Simulation summary

| crystal | symmetry | case | functional | remark | result |
|---|---|---|---|---|---|
| AlGaIn₄N₆ | Cm | (010) surface plane, 5.1-Å-thick slab | PBE0@PBE | - | calculated E_gap 1.98 eV |
| ordered Ge₂Sn₀.₅Si₀.₅N₄ | P1 | neutral Si_Ge (site 3 of 4), relative to the pure elements, supercell of 28 atoms | SevenNet-l3i5+D3(BJ) (machine-learned potential) | - | formation enthalpy -2.25 eV |
| ordered Al₀.₅In₀.₅P | P4̄m2 | - | CHGNet 0.3.0 (machine-learned potential) | - | G_VRH 8.26 GPa; Hill Young's modulus E_H 23.67 GPa; ΔE_mix vs. F4̄3m InP and F4̄3m AlP -25.30 meV per atom; polycrystalline Poisson's ratio ν (Hill average) 0.433; aggregate compressional wave velocity V_P 4.372 km s⁻¹; v_t (polycrystal) 1.500 km s⁻¹ |
| Ge₅Si | Imm2 | (010) surface plane, 12.1 Å thick hydrogen-passivated film | r2SCAN | - | IP 4.48 eV |
| CaGa2C2 | P2/m | - | PBE | - | softest optical mode frequency at q = 0 (negative if unstable) 114.0 cm^-1 |
| In₂NAs | P3m1 | - | MACE-MPA-0 (machine-learned potential) | - | average volume per atom 21.9 Å³/atom |
| MnP-type PdSi | Pnma | (100) surface, 11.1 Å film | WC | doubtful: it includes the strain energy of another functional's geometry | γ_surf 1.88 J m⁻² |
| Mn₂SrAs₂ | P3̄m1 | neutral V_As, biaxial ε_∥ = -1.6%, (0001) plane in the ordered lattice's basis, cell size 30 atoms | LDA | doubtful | near-Fermi-level density of states (DOS, window half-width ≈ 0.4 eV) 0.522 states/eV per atom |